RPBE//r2SCAN+rVV10 predicts that a full inhibitor layer of aniline (bound by aniline → C6H6N* + ½ H2) on (2×1) oxygen-covered Mo(110) surface (½ ML in threefold sites) (1.82 nm² supercell, coverage of 3.9 molecules/nm²) (remark: r2SCAN+rVV10 missed its lab check on layers' densities and losses) has a mean energy of reaction per molecule of 0.39 eV.

RPBE//r2SCAN+rVV10 gives a full inhibitor layer of 3-hexyne (bound by hexyne → C6H9* + ½ H2) on pristine cubic TaN(100), distorted (1.54 nm² supercell, coverage of 3.2 molecules/nm²) (remark: r2SCAN+rVV10 missed its lab check on layers' densities and losses; its electronic state is in doubt) a mean energy of reaction per molecule of -0.13 eV.

ωB97M-V//r2SCAN+rVV10 predicts that a full inhibitor layer of 1-octanethiol (bound by OctSH + OH* → C8H17S* + H2O) on a-HfO2 (6.7 OH/nm²) (1.19 nm² supercell, coverage of 4.2 molecules/nm²) (remark: r2SCAN+rVV10 missed its lab check on layers' densities and losses; one patch of a glass that a learned potential made; the full layer is unfavourable at 200 °C and 100 Pa) has a mean energy of reaction per molecule of -0.30 eV.

optB88-vdW//r2SCAN+rVV10 predicts that a full inhibitor layer of aniline (bound by aniline → C6H6N* + ½ H2) on bare rhodium(111) (0.99 nm² supercell, coverage of 3.0 molecules/nm²) (remark: r2SCAN+rVV10 missed its lab check on layers' densities and losses; its electronic state is in doubt) has a mean energy of reaction per molecule of -1.17 eV.

RPBE//r2SCAN+rVV10 gives a full inhibitor layer of octylphosphonic acid (bound by OctPO3H2 → PC8H18O3* + ½ H2) on bare Ru(0001) (1.57 nm² cell, 5.7 molecules per nm²) (remark: r2SCAN+rVV10 missed its lab check on layers' densities and losses) a mean energy of reaction per molecule of 0.50 eV.

RPBE//r2SCAN+rVV10 predicts that a full inhibitor layer of aniline (bound by aniline → C6H6N* + ½ H2) on bare tungsten(110) (1.48 nm² supercell, coverage of 2.7 molecules/nm²) (remark: r2SCAN+rVV10 missed its lab check on layers' densities and losses) has a mean energy of reaction per molecule of -0.50 eV.

r2SCAN+rVV10 gives a full inhibitor layer of diethyl disulfide (bound by Et2S2 → 2 C2H5S*) on bare copper(111) (1.48 nm² supercell, coverage of 2.7 molecules/nm²) (remark: this method missed its lab check on layers' densities and losses) a mean energy of reaction per molecule of -2.92 eV.

optB88-vdW//r2SCAN+rVV10 gives a full inhibitor layer of tris(dimethylamino)(methyl)silane (bound by SiMe(NMe2)3 → SiC7H20N3* + ½ H2) on bare TiN(100) (1.78 nm² cell, 1.1 molecules per nm²) (remark: r2SCAN+rVV10 missed its lab check on layers' densities and losses; its electronic state is in doubt; this layer may not form) a mean energy of reaction per molecule of -0.92 eV.